{"compound": "GaSeS (S fraction 0.375)", "space_group": "No. 194", "system": "random alloy", "method": "r²SCAN+rVV10", "volume [Å3/atom]": 23.5}
{"compound": "GdLuO3", "space_group": "Pnma", "method": "r2SCAN", "volume [Å3/atom]": 13.7}